Simulation summary

## AlAuNb (space group I4mm)
GGA-PBEsol results
remark: without LO-TO splitting
ω_max(Γ): 322 cm-1

## CrB-type scandium monosilicide (space group Cmcm), ε_[010] = -3%, uniaxial
GAM results
remark: without LO-TO splitting
ω_max(Γ): 488 cm-1

## Au4Ti (space group I4/m), +2.4% biaxial strain in (110), no Poisson relaxation
r²SCAN results
remark: without LO-TO splitting
ω_max(Γ): 179 cm-1

## Ga2TeS (space group P63mc), at 3 GPa
HSE06+D3 results
remark: without LO-TO splitting
ω_max(Γ): 332 cm-1

## Au5Ti (space group Cmmm)
GGA-PBEsol results
remark: without LO-TO splitting
ω_max(Γ): 205 cm-1

## BiF6Tl (space group R-3), -1.2% (10-10) biaxial strain
r²SCAN results
remark: without LO-TO splitting
ω_max(Γ): 511 cm-1

## PtTa (space group P4/mmm)
DFT-LDA results
remark: without LO-TO splitting
ω_max(Γ): 167 cm-1

## O8P2SnSr (space group P-3)
GGA-PBEsol results
remark: without LO-TO splitting
ω_max(Γ): 1161 cm-1